Calculated properties

(10$\bar{1}$4) hexagonal Sc$_{2}$MoC$_{2}$N surface (space group P6$_{3}$/mmc)
functional: r2SCAN meta-GGA
work function: 3.11 eV

orthorhombic Na$_{9}$Cu$_{7}$O$_{8}$ (space group Amm2)
functional: r2SCAN+U
calculated band gap: 1.95 eV